Computed values

With BEEF-vdW, we obtain for rocksalt NbC (Fm-3m) a D(E) averaged from about 0.4 eV below to about 0.4 eV above EF of 0.379 states/eV per atom. With TASK, we obtain for a (100)-oriented Be₂SrPAs surface (I4mm) (3.7-Å-thick slab) (remark: doubtful: the cells may differ in a second way, such as a distortion that only some of them made, so their differences needn't come from the stated change) a calculated smallest valence-to-conduction band gap at the same k-point of 2.302 eV. Calculations on an In_Ca center in a sheet of TlCaBr₃ (1-in-6 replacement) with r2SCAN+D4 yield an electron affinity χ of 4.32 eV. Calculations on Al₄Ir₇RuTi₄ (C2/m) (dopants on nearby sites) with PBEsol yield a D(E) averaged from about 0.4 eV below to about 0.4 eV above EF of 0.303 states/eV per atom and an E_int of the pair (< 0 for attraction) of 0.022 eV. With PBEsol, we obtain for a (001)-oriented IrSbTe surface (P2₁3) (6.4-Å-thick slab) an ionization potential (IP) of 4.76 eV. With mTASK, we obtain for a (010)-oriented Al₃Ag surface (Pmmn) (8.0-Å-thick slab) (remark: doubtful) a D(E) averaged from about 0.2 eV below to about 0.2 eV above EF of 0.269 states/eV per atom. With r2SCAN, we obtain for Pd substituting for Ag (next to 10 Ag and 2 As) in Ag8As (I4/mmm) (1 in 24) a substitutional energy of -0.43 eV. With DSH, we obtain for a C_O center (next to 4 Ca) in pyrochlore Ta₂Ca₂O₇ (1-in-28 replacement) a calculated largest eigenvalue gap in the neighborhood of the Fermi level of 2.177 eV, a calculated gap between the highest occupied and lowest unoccupied levels of 2.177 eV, a M_tot per cell of 2 μ_B and a largest atomic spin magnetic moment of 1.325 μ_B. Calculations on the (11-20) surface of ScCuSe2 (P3m1) (7.8 Å film) with HSE06 yield a nearest-neighbor distance averaged over all atoms of 2.447 Å, a film thickness measured between the outermost atomic centers of 6.304 Å and a shortest interatomic distance d_min of 2.385 Å. Calculations on an In_Ge center in GeSb₄Se₄ (P-3m1) (1-in-4 replacement) with r2SCAN+rVV10 yield a length of lattice vector a of 4.104 Å, a cell parameter along the c axis of 16.73 Å, a ⟨dNN⟩ (dopant site, 6-fold coordination) of 2.931 Å and a volume change per atom of 0.046 %. With EAM (force field), we obtain for Al₈Ag (I4/mmm) (remark: without LO-TO splitting) a highest optical phonon frequency at Γ of 258 cm-1. Calculations on the (11-20) surface of ZnNbF6 (P312) (7.5 Å film) with PBEsol yield a vacuum work function of 4.92 eV. With PBEsol+DMFT, we obtain for a Cd_Ti center (6-fold site) in eta-Cu₂Ti₄O (1-in-16 replacement) a largest persistent d-electron local moment in the paramagnet of 0.449 μ_B and a max. d-shell μ_inst of 1.690 μ_B. With r2SCAN+SOC, we obtain for a neutral Y vacancy in Y2VIr3 (R-3m) (24-atom cell) a D(E) averaged from about 0.4 eV below to about 0.4 eV above EF of 0.641 states/eV per atom. With LDA, we obtain for vanadium replacing titanium in a sheet of TiBr₂ (25% V-doped) (remark: doubtful: the cells may be in different spin or electronic states, so their differences needn't come from the stated change) an ionization potential (IP) of 4.27 eV. With PET-OMat-S (machine-learned potential), we obtain for a neutral V_Sr center (site 1 of 2) in In₁₂ScSr₃ (P4/mmm) (32-atom simulation cell, with respect to the elemental phases) a defect formation energy of 1.82 eV. With r2SCAN, we obtain for a (110)-oriented La₄GeP₂ surface (Cmcm) (8.1-Å-thick slab) a nearest-neighbor distance averaged over all atoms of 2.856 Å, a film thickness measured between the outermost atomic centers of 7.896 Å and a shortest interatomic distance d_min of 2.775 Å. With r2SCAN+D3(BJ), we obtain for a 2D slab of Al₂S₂Se (C2/m) (4 layers thick) (remark: doubtful) an effective mass of electrons of 0.65 m₀. Calculations on a (010) thin film of Ga₂Sr₂BaSi₂ (~12 Å thick, indexed on the ordered crystal's axes, outermost Ba replaced by Na) with r2SCAN yield a D(E) averaged from about 0.2 eV below to about 0.2 eV above EF of 0.364 states/eV per atom. With SG4, we obtain for a (11-20)-oriented Cd₄MgTe₅ surface (R3m) (6.9-Å-thick slab) an electron affinity χ of 3.55 eV. With vdW-DF3-opt1, we obtain for Pt₃RhLa₂Si₄ (P-4m2) (remark: doubtful: the average over energy may be far from the value at the Fermi level itself, and can even change the other way) a D(E) averaged from about 0.4 eV below to about 0.4 eV above EF of 0.530 states/eV per atom. Calculations on AgPt₂Ru₃ (Cm) with PET-OMat-S (machine-learned potential) (remark: without LO-TO splitting) yield a highest optical phonon frequency at Γ of 223 cm-1. With r2SCAN, we obtain for a neutral V_Hf center (site 5 of 5) in Al₃TiHf₁₂ (P4/mmm) (32-atom simulation cell, with respect to the elemental phases) a defect formation energy of 2.40 eV. With HISS, we obtain for a neutral V_Si center (site 1 of 3) in MoSiC₂ (P1) (24-atom supercell) a D(E) averaged from about 0.4 eV below to about 0.4 eV above EF of 0.276 states/eV per atom.